Calculated properties

[r2SCAN+rVV10] α-cristobalite SiO2(101) with 4.9 single silanols per nm², band of the Si-O stretch of OH bonded to Si (mixed with the bend of OH bonded to Si; motion of the slab's own bonds; the lower in wavenumber of 2 such; 3 modes per cell) at the reacting site before the step Sn-O-H* + HfCl4 → Sn-O-HfCl3* + HCl (earlier: SnCl4 binds at O-H and loses Cl as HCl, then H2O replaces the grafted group's Cl with OH, releasing HCl (three times)), 1.6 nm² cell (remark: such values missed their lab check in r2SCAN+rVV10): harmonic wavenumber of the band's lowest mode = 891 cm-1, harmonic wavenumber of the band's highest mode = 918 cm-1, harmonic wavenumber (as seen by a field normal to the surface) = 917 cm-1, harmonic wavenumber (as seen by a field parallel to the surface) = 905 cm-1